{"formula": "Ga3NPSb", "sg": "Imm2", "xc": "LDA", "wavenumber of the lowest-lying optical phonon at the Brillouin zone centre (negative if imaginary) [cm-1]": 48.20}
{"formula": "SnGe5", "sg": "P1", "xc": "LDA", "theoretical E_gap (HOMO-LUMO) [eV]": 0.000}
{"formula": "Ca2In2Bi3", "case": "(001) film, about 10 Å thick ({0001} on the underlying hexagonal axes)", "xc": "LDA", "work function [eV]": 4.32}
{"formula": "Pt4S2Se3Te3", "sg": "Pm", "case": "neutral Se vacancy (site 1 of 3), 24-atom cell", "xc": "PBEsol", "D(E) averaged from about 0.4 eV below to about 0.4 eV above E_F [states/eV per atom]": 0.327}
{"formula": "Ga2In5P5As2", "sg": "Cm", "case": "substitutional Zn on the Ga site (next to 4 P), site fraction 1/6", "xc": "r2SCAN", "remark": "doubtful", "substitution energy E_sub [eV]": 0.82}
{"formula": "Al2B2N3As", "sg": "Cm", "case": "(010) surface, 5.3 Å film", "xc": "HSE12s+SOC", "remark": "doubtful: this k-mesh is coarse for a metal", "electron affinity [eV]": 3.54}
{"formula": "CuCNS", "sg": "P63mc", "case": "substitutional Te on the Cu site, site fraction 1/8", "xc": "PBEsol", "substitution energy E_sub [eV]": 2.71}
{"formula": "RhMnTiHf (110) surface", "sg": "P4mm", "case": "4.4 Å thick film", "xc": "r²SCAN+SOC", "remark": "doubtful", "magnetization M [Bohr magnetons per atom]": 0.45}
{"formula": "MoAl5", "sg": "P6322", "case": "Mn substituting for Mo, 1 in 6", "xc": "rVV10", "remark": "doubtful: it includes the strain energy of another functional's geometry", "substitution energy E_sub [eV]": 0.70}
{"formula": "Pd7Ge", "sg": "Fm-3m", "case": "neutral Pd vacancy defect (next to 12 Pd), calculated in a cell of 32 atoms", "xc": "r2SCAN", "average nearest-neighbor outward relaxation at the defect site [angstrom]": -0.041, "displacement d_max of the most displaced host atom [angstrom]": 0.041}
{"formula": "Al5AuRu4 (110) surface", "sg": "P4/mmm", "case": "4.3 Å thick film", "xc": "r2SCAN", "D(E) averaged from about 0.2 eV below to about 0.2 eV above E_F [states/eV per atom]": 0.988}
{"formula": "Co2Sc (10-10) surface", "sg": "P63/mmc", "case": "4.1 Å thick film", "xc": "HSE03", "magnetization M [Bohr magnetons per atom]": 1.00}
{"formula": "Ir5Mo (010) surface", "sg": "C2/m", "case": "7.7 Å thick film", "xc": "HSE12+SOC", "work function [eV]": 5.28}
{"formula": "In2YBa", "sg": "P4/mmm", "case": "substitutional La on the Ba site, site fraction 1/8", "xc": "HSE06", "D(E) averaged from about 0.4 eV below to about 0.4 eV above E_F [states/eV per atom]": 0.536}
{"formula": "ytterbium nickel borocarbide", "sg": "I4/mmm", "case": "substitutional Fe on the Ni site, Fe doping level: 25%", "xc": "r2SCAN", "remark": "doubtful: the average over energy may be far from the value at the Fermi level itself, and can even change the other way", "D(E) averaged from about 0.4 eV below to about 0.4 eV above E_F [states/eV per atom]": 1.569}
{"formula": "thortveitite (scandium disilicate)", "sg": "C2/m", "case": "substitutional C on the Si site, site fraction 1/6", "xc": "vdW-DF2", "substitution energy E_sub [eV]": 6.57}
{"formula": "strontium phosphide (10-10) surface", "sg": "P-3m1", "case": "17.6 Å thick film", "xc": "mBEEF", "electron affinity [eV]": 3.36}
{"formula": "Fe4HfGe6", "sg": "I-42m", "xc": "HISS", "theoretical lowest direct band-gap energy E_dir [eV]": 1.080}
{"formula": "SnGeSi12", "sg": "R3m", "case": "neutral Si-on-Sn antisite, 56-atom cell, from the pure elements", "xc": "r2SCAN", "defect formation enthalpy ΔH_f [eV]": -0.75}
{"formula": "Pt3Hf2S7Se3", "sg": "Cm", "case": "two-dimensional structure, 2 ML", "xc": "rVV10", "CBM effective mass [m₀]": 0.46}
{"formula": "AuRbS2", "sg": "P4/mbm", "xc": "PBEsol", "Voigt–Reuss–Hill shear modulus [GPa]": 13.09, "modulus of elasticity (Hill average) [GPa]": 33.68, "stiffness matrix element C11 [GPa]": 35.11, "stiffness matrix element C12 [GPa]": 14.42, "stiffness matrix element C13 [GPa]": 13.28, "stiffness matrix element C33 [GPa]": 109.6}
{"formula": "SnHf2SSe5", "sg": "P3m1", "case": "substitutional Al on the Sn site, site fraction 1/4", "xc": "SOGGA", "remark": "doubtful: the moment doesn't fit the electron count, so bands are partly filled on this k-mesh", "M_tot per cell [μB]": 0.735, "highest spin magnetic moment among all atomic sites [μB]": 0.065}
{"formula": "Ag2PdY3", "sg": "P4/mmm", "xc": "MACE-MPA-0 (machine-learned potential)", "atomic volume [Å3/atom]": 23.5}
{"formula": "GaMo6Si", "sg": "Pm-3", "case": "substitutional Al on the Si site, site fraction 1/4", "xc": "r2SCAN", "D(E) averaged from about 0.4 eV below to about 0.4 eV above E_F [states/eV per atom]": 0.449}